Computed values

Pb2AgBa2AsTe3 (No. 187)
functional: r2SCAN+rVV10
density: 6.83 g/cm³
cohesive energy: 3.68 eV/atom

Al2BeSiN4 (No. 7), neutral N vacancy, at the N-rich extreme
functional: r2SCAN
formation energy: 6.14 eV

V2Cr2Tl3KCl10F2 (No. 1)
functional: r2SCAN
volume: 24.6 Å³/atom

Na4CuSc2In3ZrS12 (P21/m)
functional: r2SCAN+rVV10
bulk modulus: 57 GPa

ReTa6La4Rb4SbO28 (No. 1)
functional: r2SCAN with spin-orbit coupling
spin splitting at the valence edge in r2SCAN: 0.000 meV
linear coefficient of the valence edge's spin splitting in r2SCAN: 0.06 eV Å
share of Rashba's pattern in the valence edge's spins in r2SCAN: 45 %
share of the valence edge's spins on one axis in r2SCAN: 95 %
overall share of the valence edge's spins on one axis in r2SCAN: 95 %

Bi2S3 (No. 12), (100) facet
functional: r2SCAN+rVV10
ionization energy: 5.39 eV

GaB4As5 (No. 82)
functional: r2SCAN
bulk modulus: 122 GPa

MgCa3Ba4Na2B6N12 (No. 12), (100) facet
functional: r2SCAN
surface energy: 2.40 J/m2

ReCrB4 (No. 51)
functional: r2SCAN
largest atomic moment: 0.83 μB
magnetisation: 0.00 T
size of the spin polarisation at Fermi level: 0.00 %
lead of parallel spins over the best other order: -26 meV per magnetic atom

NbCuO3 (No. 15)
functional: r2SCAN
formation energy: -2.13 eV/atom

Fe13Nb8Si3 (No. 164)
functional: r2SCAN
density: 7.97 g/cm³
energy above competing phases: 1 meV/atom
cohesive energy: 5.52 eV/atom
states at Fermi level: 0.93 per eV per atom

3R-InAgO2, (01-15) facet
functional: r2SCAN
surface energy: 1.01 J/m2